Formula & System & Method & Remark & Result \\
\hline
bare Al(111) & F atom (bonded to Al of the surface; one of 2 alike) of reacted XeF2 (split into Xe (with no bond to the surface) and 2 × F (on Al)), coverage 0.91 per nm² & r2SCAN+rVV10 & other products may be lower & fluorine–aluminum bond distance to the surface 1.68 Å; height relative to the topmost heavy atom of the surface before adsorption 2.1 Å \\
AlN(0001), with three F for every four top Al atoms & surface F atom (bonded to Al; accepting an H bond from O; 0.1 Å below the adsorbate-free surface's top heavy atom) beside intact adsorbed acetylacetone (enol), coverage 1.00 per nm² & r2SCAN+rVV10 & the slab has an unscreened polarization field; a bond of the surface opens & r(F-Al) 1.71 Å; H···A hydrogen-bond length (accepted from O) 1.46 Å \\